First-principles data

formula, symmetry, case, functional, remark, result, measured
PrPdGa, Pnma, -, r2SCAN, 4f moments left out, net magnetic moment 0.00 μB/atom, -
rock-salt TiN, Fm-3m, "double counting: following, bands: r2scan, kelvin: 600, wavelength: 5000", r2SCAN+DMFT at 600 K with no U on the anions, -, "paramagnet's gap in DMFT's optics 0.0 eV; reflectance at 5000 nm by DMFT 97 %; absorption coefficient at 5000 nm by DMFT 72.2 per μm; weight of the conductivity under 0.5 eV by DMFT, as a share of the bands' 89 %; solar absorptance of a flat surface by DMFT 25.1 %; daylight transmittance of a metal's 10 nm film by DMFT 71 %", "TiN (rock-salt (B1), Fm-3m): band gap = 0 eV (a metal, no gap)"
orthorhombic ZrLu2N2, Immm, -, r2SCAN, -, formation energy -1.54 eV/atom, -
NaScCl4, Pbcn, -, HSE06, -, calculated least direct gap 5.45 eV; density 2.20 g/cm³; energy above competing phases 6 meV/atom, -
orthorhombic InSbTe3, Cmc2_1, -, r2SCAN+rVV10, -, net magnetic moment 0.00 μB/atom, -
orthorhombic Al2Ca2O5, Ima2, -, r2SCAN, -, calculated least direct gap 4.34 eV, -
tetragonal TaHf4N4, I4/m, -, "a learned potential, Reuss's bound at 300 K, on a structure that the potential relaxed and DFT didn't", -, Reuss bulk modulus at 300 K by a learned potential 258.2 GPa, -
PrScGe, I4/mmm, -, r2SCAN, -, width of the hyperbolic range of photon energy 0.00 eV; chroma C* 3; lightness L* 74; redness a* 3; yellowness b* 1; least plasma energy over polarisations 1.49 eV, -
wurtzite CdO, P63mc, temperature: 300, Boltzmann equation in r2SCAN, -, "mean lattice thermal conductivity in r2SCAN at 300 K 13.83 W/(m K); lattice thermal conductivity in its worst direction at 300 K by the Boltzmann equation in r2SCAN 12.00 W/(m K); ratio of the best direction's lattice thermal conductivity to the worst's at 300 K by the Boltzmann equation in r2SCAN 1.46; mean width of the phonons, as a share of their frequency, at 300 K by the Boltzmann equation in r2SCAN 1.44 %; share of the lattice thermal conductivity that is tunnelling between modes at 300 K by the Boltzmann equation in r2SCAN 0.59 %", -
LuSb3O6, R-3, -, r2SCAN, -, volume 16.0 Å³/atom, -
Ag2Mg2F7, Fd-3m, -, r2SCAN, -, shear modulus 32 GPa; Young's modulus 86 GPa, -
orthorhombic In5As3S3, Pmm2, -, r2SCAN+rVV10, -, volume 28.0 Å³/atom, -
rhombohedral SnZn2O4, R-3, -, HSE06, -, calculated band gap 2.86 eV, -
orthorhombic BiY4S2, Cmcm, (023) face, r2SCAN, -, work function 3.11 eV, -
trigonal Ge2Sb2Se5, P-3m1, -, HSE06, -, calculated least direct gap 0.46 eV, -
orthorhombic Zn4Si2O7(OH)2·H2O, Imm2, -, r2SCAN, -, net magnetic moment 0.00 μB/atom, -
Fe6Ge2B, P-62m, (11-20) surface, r2SCAN, -, surface energy 1.82 J/m2, -
tetragonal BiAgOTe, P4/nmm, -, HSE06, -, calculated band gap 0.59 eV, -
tetragonal BiYTe, P4/nmm, -, r2SCAN+rVV10, -, net magnetic moment 0.00 μB/atom, -
BaPbO3, Imma, -, HSEsol, -, net magnetic moment 0.00 μB/atom, -
rutile GeO2, P4_2/mnm, -, r2SCAN, -, formation energy -1.82 eV/atom, "formation enthalpy = -2.0045 eV/atom (crII, 298.15 K)"
rhombohedral UCa3O6, R-3, -, r2SCAN, -, shear modulus 43 GPa; Young's modulus 114 GPa, -
orthorhombic Ir2Ni, Pnma, -, r2SCAN, the magnetic order is undecided, largest atomic moment 0.63 μB; magnetisation 0.33 T; size of the spin polarisation at Fermi level 2 %; lead of parallel spins over the best other order 0.0 meV per magnetic atom, -
rhombohedral Sc2SiTe, R-3m, -, r2SCAN, -, free path beyond which half of the heat is carried at 300 K by the Boltzmann equation in r2SCAN 34.3 nm; share of the heat-carrying phonons' scattering that is by four-phonon collisions at 300 K by the Boltzmann equation in r2SCAN 7.0 %; rise in the lattice thermal conductivity in r2SCAN at 300 K with one isotope of each element 4.2 %, -
orthorhombic ordered SiTe0.5S0.5, Pmc2_1, -, r2SCAN, -, net magnetic moment 0.00 μB/atom, -
orthorhombic Bi2Se3, -, -, "r2SCAN+rVV10 with the gap of HSE06, with independent particles", -, film's extinction coefficient k at 193 nm 1.87; film's refractive index n at 193 nm 0.82, -
monoclinic GaK3Te3, P2_1/c, -, r2SCAN, -, calculated least direct gap 2.08 eV, -
monoclinic PdK2F4, C2/m, -, HSE06, -, calculated least direct gap 4.34 eV, -
TmTaSi, P4/nmm, -, r2SCAN, -, volume 20.0 Å³/atom, -
cubic TaTl3Se4, I-43m, -, "HSEsol, of the electrons alone, at long wavelengths", -, birefringence 0.000; refractive index 2.706, -
AgCuIn2Te2Se2, C2, temperature: 300, Boltzmann equation in the hybrid HSE06, -, "mean lattice thermal conductivity at 300 K by the Boltzmann equation in HSE06 2.48 W/(m K); lattice thermal conductivity in its worst direction at 300 K by the Boltzmann equation in HSE06 2.36 W/(m K); ratio of the best direction's lattice thermal conductivity to the worst's at 300 K by the Boltzmann equation in HSE06 1.16; mean width of the phonons, as a share of their frequency, at 300 K by the Boltzmann equation in HSE06 4.31 %; share of the lattice thermal conductivity that is tunnelling between modes at 300 K by the Boltzmann equation in HSE06 3.79 %", -
rhombohedral AlAsO3, R-3, -, r2SCAN+D4, -, density 4.02 g/cm³; energy above competing phases 2 meV/atom, -